Calculated properties

We ran DFT (PBEsol) on orthorhombic Li₂HgSiSe₄ [No. 31] and found that its calculated bandgap is 1.41 eV.
Experimentally, TiGe2 (Fddd) has a band gap of 0 eV (metallic, no gap). We ran DFT-LDA on TiSi2-type TiGe₂ and found that its calculated bandgap is 0.00 eV.
Experimentally, MnS (α, Fm-3m) at ambient pressure has a density of 3.99 g/cm³ (pycnometry). We ran DFT (PBEsol) on tetragonal MnS [No. 136] (under an applied pressure of 2.5 GPa) and found that its unit-cell edge length a is 6.483 angstrom, its cell parameter along the c axis is 3.589 angstrom, its ρ is 3.831 g/cm3, its ⟨dNN⟩ is 2.273 angstrom, its shortest Mn–X distance (X in the first shell) is 2.273 angstrom and its longest Mn–neighbour distance in the first coordination sphere is 2.277 angstrom.
We ran DFT (PBEsol) on tetragonal BaSr₄La₄ [No. 139] and found that its elastic stiffness constant C33 is 24.52 GPa, its elastic stiffness constant C44 is 15.21 GPa, its Voigt-Reuss-Hill Poisson ratio ν_VRH is 0.269, its aggregate compressional wave velocity VP is 2.612 km s⁻¹, its polycrystalline shear wave velocity is 1.469 km s⁻¹ and its Debye temperature from elastic constants is 139.6 K.
When orthorhombic NiRuAl₃ [No. 63] is calculated with r2SCAN meta-GGA, the DOS near EF (about ±0.4 eV) is 0.481 states/eV per atom and the energy relative to the Cmmm ordering is 20.82 meV per atom.
When triclinic Zr₃S₂Te₂Se₂ [No. 1] (ordering with P1 symmetry, 60% of pairs unlike) is calculated with rev-vdW-DF2, the total energy with respect to the P1 configuration with 67% unlike-atom pairs is 0.726 meV per atom.
When monoclinic K₂PbCd₂Te₄ [No. 12] is calculated with MACE-MPA-0+D3(BJ) (machine-learned potential), the lowest optical phonon frequency at Γ (imaginary shown as negative) is 27.96 cm^-1.
When hexagonal Li₂NbVSe₄ [No. 187] is calculated with r2SCAN meta-GGA, the elastic stiffness constant C33 is 114.5 GPa, the elastic stiffness constant C44 is 43.39 GPa, the Voigt-Reuss-Hill Poisson ratio ν_VRH is 0.215, the aggregate compressional wave velocity VP is 4.964 km s⁻¹, the polycrystalline shear wave velocity is 2.992 km s⁻¹ and the Debye temperature from elastic constants is 378.1 K.